{"compound": "Rb₂KAu₃Bi₂", "space_group": "R3̄m", "method": "PBEsol", "elastic stiffness constant C13 [GPa]": 12.24, "elastic stiffness constant C33 [GPa]": 41.81, "elastic stiffness constant C44 [GPa]": 7.65, "isotropic Poisson ratio (VRH)": 0.326, "speed of sound (longitudinal, polycrystalline) [km/s]": 1.933, "polycrystalline transverse sound velocity [km/s]": 0.982}
{"compound": "Mn₄Co₃Ni", "space_group": "P4/mmm", "method": "OFR2", "DOS near E_F (about ±0.2 eV) [states/eV per atom]": 0.705, "spin polarization near the Fermi level [%]": 73.05, "highest spin moment of any atom [Bohr magnetons]": 3.319}
{"compound": "HfPtO4", "space_group": "Cmmm", "system": "started as Cmmm", "method": "MS-PBEl", "remark": "doubtful: it includes the strain energy of another functional's geometry", "heat of formation [eV per atom]": -1.9}
{"compound": "TiO₂", "space_group": "Pnma", "experiment": "TiO2 (anatase, I41/amd): smallest direct gap = 3.5 eV", "method": "PBEsol", "theoretical direct gap E_g,dir [eV]": 3.316}
{"compound": "Mo₃Si₄C₇", "space_group": "R3m", "system": "at p = 10 GPa", "method": "r²SCAN", "cell length a [Å]": 3.059, "cell parameter along the c axis [Å]": 56.57, "mass density [g/cm³]": 5.263, "average nearest-neighbor distance ⟨d_NN⟩ [Å]": 1.890, "shortest bond length from C to its first coordination sphere [Å]": 1.839, "longest center-to-vertex distance in the C coordination polyhedron [Å]": 2.082}
{"compound": "ordered RbMg₀.₅Hg₀.₅F₃", "space_group": "Fm3̄m", "method": "G0W0+BSE", "binding energy of the lowest zero-momentum exciton [eV]": 2.156, "RI at 589 nm (incl. excitons)": 1.496}
{"compound": "VSn₂PtS₈", "space_group": "P2/m", "system": "[100] axis strained uniaxially by -3.6%", "method": "rev-vdW-DF2", "longest center-to-vertex distance in the Sn coordination polyhedron [Å]": 2.563, "average transverse strain [%]": 1.351}
{"compound": "BaMgIn₃", "space_group": "I4̄m2", "system": "at p = 3 GPa", "method": "LDA", "DOS near E_F (about ±0.2 eV) [states/eV per atom]": 0.305}